Calculated properties

substitutional N at the Al site 2.1 Å below the Al/Ru-terminated RuAl(110) surface, N moves off-site on relaxation
functional: r²SCAN+rVV10 on rescaled rev-vdW-DF2 geometries
remark: the same calculation in rev-vdW-DF2 missed its lab check on pure metals; the slab may have a lower magnetic state; metastable, as a structure with a displaced host atom lies over 1 eV lower
substitutional impurity formation energy (μ_N set by gaseous NH₃ minus 3/2 H₂, μ_Al by bulk solid Al): 4.72 eV
energy change on moving the impurity to this site from an equivalent site 4.2 Å below the surface: -0.11 eV

Al in place of one Pd atom in the top plane of the Pd(100) surface
functional: rev-vdW-DF2
remark: this method missed its lab check on pure metals
substitution energy E_sub (Al on the Pd site, elemental solid reference states): -2.51 eV
energy change on moving the impurity to this site from an equivalent site 3.9 Å below the surface: 0.34 eV

substitutional As (Si site, 4.2 Å deep) in Si-terminated RhSi(011) (MnP prototype), indices refer to a cell with b < a < c
functional: RPBE on rescaled rev-vdW-DF2 geometries
remark: the same calculation in rev-vdW-DF2 missed its lab check on pure metals
substitutional impurity formation energy (μ_As set by gaseous AsH₃ minus 3/2 H₂, μ_Si by bulk solid Si): 0.40 eV

substitutional Sn at a lattice site 0.7 Å below the stepped Mo(321) surface
functional: BEEF-vdW on rescaled rev-vdW-DF2 geometries
remark: the same calculation in rev-vdW-DF2 missed its lab check on pure metals; run without spin, though it may be magnetic
substitution energy referenced to solid α-Sn and solid Mo: -1.39 eV
energy change on moving the impurity to this site from an equivalent site 4.0 Å below the surface: -2.14 eV

single Hf_Si defect in the first atomic layer of Ni/Si-terminated NiSi(111), indices refer to a cell with b < a < c
functional: BEEF-vdW on rescaled rev-vdW-DF2 geometries
remark: the same calculation in rev-vdW-DF2 missed its lab check on pure metals
substitution energy E_sub (Hf on the Si site, elemental solid reference states): 0.06 eV
energy change on moving the impurity to this site from an equivalent site 4.9 Å below the surface: -0.37 eV

substitutional Ti at a lattice site 2.3 Å below the stepped Ru(101̄5) surface
functional: r²SCAN+rVV10 on rescaled rev-vdW-DF2 geometries
remark: the same calculation in rev-vdW-DF2 missed its lab check on pure metals
substitution energy E_sub (Ti on the Ru site, elemental solid reference states): -1.71 eV
energy change on moving the impurity to this site from an equivalent site 3.9 Å below the surface: -0.42 eV

tetragonal MoSi₂(110) surface (Mo/Si-terminated) containing one Cu-on-Si point defect at a depth of 2.3 Å
functional: BEEF-vdW on rescaled rev-vdW-DF2 geometries
remark: the same calculation in rev-vdW-DF2 missed its lab check on pure metals
substitution energy E_sub (Cu on the Si site, elemental solid reference states): 1.74 eV

Ag in place of one Al atom 2.4 Å below the Al(111) surface
functional: r²SCAN+rVV10 on rescaled rev-vdW-DF2 geometries
remark: the same calculation in rev-vdW-DF2 missed its lab check on pure metals
substitution energy E_sub (Ag on the Al site, elemental solid reference states): 0.27 eV
energy change on moving the impurity to this site from an equivalent site 4.7 Å below the surface: -0.03 eV

Al-substituted C54-TiSi₂(111) (Si-terminated, one Si → Al, site depth 0.6 Å), crystal axes a, b, c in order of increasing length
functional: rev-vdW-DF2
remark: this method missed its lab check on pure metals; the clean surface is partly reconstructed
substitution energy E_sub (Al on the Si site, elemental solid reference states): 0.35 eV
energy change on moving the impurity to this site from an equivalent site 4.4 Å below the surface: 0.05 eV

(100) face of rhodium with one nickel atom incorporated substitutionally in its first atomic layer
functional: rev-vdW-DF2
remark: this method missed its lab check on pure metals; run without spin, though it may be magnetic
substitutional formation energy referenced to ferromagnetic solid Ni and to solid Rh: -0.02 eV
energy change on moving the impurity to this site from an equivalent site 3.7 Å below the surface: -0.26 eV

Al in place of one Ru atom 0.2 Å below the Ru/Si-terminated CsCl-type RuSi(110) surface
functional: RPBE on rescaled rev-vdW-DF2 geometries
remark: the same calculation in rev-vdW-DF2 missed its lab check on pure metals
substitution energy E_sub (Al on the Ru site, elemental solid reference states): 0.95 eV
energy change on moving the impurity to this site from an equivalent site 4.2 Å below the surface: -1.31 eV

Mg_Ta defect 4.0 Å beneath the Al-terminated (110) surface of Al₃Ta
functional: rev-vdW-DF2
remark: this method missed its lab check on pure metals
substitution energy E_sub (Mg on the Ta site, elemental solid reference states): 1.61 eV

Si in place of one Co atom in the top plane of the ferromagnetic Co(0001) surface
functional: r²SCAN+rVV10 on rescaled rev-vdW-DF2 geometries
remark: the same calculation in rev-vdW-DF2 missed its lab check on pure metals
formation energy of substitutional Si on the Co site, referenced to solid Si and ferromagnetic solid Co: -1.32 eV
energy change on moving the impurity to this site from an equivalent site 4.0 Å below the surface: -0.54 eV

Si-terminated CoSi₂(111) slab with S substituted at one Si site 1.5 Å below the surface
functional: r²SCAN+rVV10 on rescaled rev-vdW-DF2 geometries
remark: the same calculation in rev-vdW-DF2 missed its lab check on pure metals; the thin clean slab is slightly more stable with its upper planes slid
substitution energy of S for Si (S referenced to gas-phase H₂S minus H₂, Si to solid Si): 0.89 eV
energy change on moving the impurity to this site from an equivalent site 6.1 Å below the surface: -0.07 eV

I in place of one W atom 3.1 Å below the W(100) surface
functional: BEEF-vdW on rescaled rev-vdW-DF2 geometries
remark: the same calculation in rev-vdW-DF2 missed its lab check on pure metals
E_f(I_W) vs. HI(g) − 0.5 H₂(g) and solid W: 4.94 eV
energy change on moving the impurity to this site from an equivalent site 4.6 Å below the surface: -0.60 eV

Ta_Al in RhAl(110) (top surface layer, Al/Rh-terminated)
functional: RPBE on rescaled rev-vdW-DF2 geometries
remark: the same calculation in rev-vdW-DF2 missed its lab check on pure metals
substitution energy E_sub (Ta on the Al site, elemental solid reference states): 1.32 eV
energy change on moving the impurity to this site from an equivalent site 4.3 Å below the surface: -0.13 eV

Ni-terminated δ-Ni₂Si(100) with Br substituted for one Ni atom 4.4 Å below the surface, indices refer to a cell with b < a < c
functional: r²SCAN+rVV10 on rescaled rev-vdW-DF2 geometries
remark: the same calculation in rev-vdW-DF2 missed its lab check on pure metals; the clean slab may be magnetic; metastable, as a structure with a displaced host atom lies over 1 eV lower
substitutional defect formation energy E_f (Br source: gaseous HBr − ½ H₂, Ni sink: ferromagnetic solid Ni): 5.98 eV

single Si dopant replacing a host atom 4.6 Å under the Nb(110) surface
functional: RPBE on rescaled rev-vdW-DF2 geometries
remark: the same calculation in rev-vdW-DF2 missed its lab check on pure metals
substitution energy E_sub (Si on the Nb site, elemental solid reference states): -1.03 eV

one I atom filling a single Ti vacancy 5.1 Å beneath the Si/Ti-terminated (0001) facet of Ti₅Si₃, I moves off-site on relaxation
functional: RPBE on rescaled rev-vdW-DF2 geometries
remark: the same calculation in rev-vdW-DF2 missed its lab check on pure metals; a whole plane shifted sideways, so it may depend on the slab's size
E_f(I_Ti) vs. HI(g) − 0.5 H₂(g) and solid Ti: 4.07 eV

single Ru dopant replacing a host atom 4.4 Å under the Ir(111) surface
functional: RPBE on rescaled rev-vdW-DF2 geometries
remark: the same calculation in rev-vdW-DF2 missed its lab check on pure metals
substitution energy E_sub (Ru on the Ir site, elemental solid reference states): -0.17 eV

one Pt atom filling a single Ir vacancy 4.4 Å beneath the Al/Ir-terminated (110) facet of IrAl
functional: rev-vdW-DF2
remark: this method missed its lab check on pure metals
substitution energy E_sub (Pt on the Ir site, elemental solid reference states): 0.18 eV

I in place of one Si atom 5.1 Å below the Si-terminated PtSi(011) surface, axes b < a < c
functional: r²SCAN+rVV10 on rescaled rev-vdW-DF2 geometries
remark: the same calculation in rev-vdW-DF2 missed its lab check on pure metals
E_f(I_Si) vs. HI(g) − 0.5 H₂(g) and solid Si: 3.99 eV

single Cl dopant replacing a host atom 5.4 Å under the Cu(100) surface
functional: RPBE on rescaled rev-vdW-DF2 geometries
remark: the same calculation in rev-vdW-DF2 missed its lab check on pure metals
E_f(Cl_Cu) vs. HCl(g) − 0.5 H₂(g) and solid Cu: 2.59 eV

Mg_Si in TaSi₂(101̄2) (Si-terminated, top-plane site)
functional: BEEF-vdW on rescaled rev-vdW-DF2 geometries
remark: the same calculation in rev-vdW-DF2 missed its lab check on pure metals
substitution energy E_sub (Mg on the Si site, elemental solid reference states): 1.02 eV
energy change on moving the impurity to this site from an equivalent site 4.2 Å below the surface: -0.59 eV